Simulation summary

Sn3Se2Te [P21/m] / MACE-MPA-0 (machine-learned potential) / E_form -0.4 eV per atom
CuPd [R-3m], on the lattice of PdAg / PBEsol / density of states within about 0.2 eV of the Fermi energy 0.556 states/eV per atom / Fermi velocity averaged over the Fermi surface 5.818 10⁵ m/s / isotropically averaged Drude plasma energy 6.102 eV / in-plane Drude plasma frequency 6.360 eV / bare c-axis plasma frequency ω_p,c 5.550 eV / orientation-averaged ρλ product 8.622 10⁻¹⁶ Ω m²
SiBr2Cl [C2/m], at 1 GPa / BEEF-vdW / minimum optical phonon frequency ω_min at the Γ point (imaginary modes negative) 23.10 1/cm
TlAsF6 [R-3] / HSE06 / calculated E_g^dir 6.320 eV
Zn2AgZr3 [P4/mmm], +1.6% biaxial strain in the (001) plane / TM / density of states within about 0.2 eV of the Fermi energy 0.736 states/eV per atom
InGa4AlP6 [P3m1] / PET-MAD-S 1.6 (machine-learned potential) (remark: without LO-TO splitting) / highest optical phonon frequency at Γ 455 1/cm
Cd5SSe2Te2 [I4mm] / PBEsol / E_form -0.4 eV per atom
chalcopyrite MgSiAs2, -2% biaxial strain in the (110) plane / PET-OMat-S+D3(BJ) (machine-learned potential) / isotropic average of the lattice thermal conductivity tensor at 300 K 8.010 W/mK / phonon thermal conductivity perpendicular to the c-axis at 300 K 8.090 W/mK / lattice contribution to the c-axis thermal conductivity at 300 K 7.850 W/mK / direction-averaged lattice contribution to the thermal conductivity at 300 K with every element isotopically pure 8.083 W/mK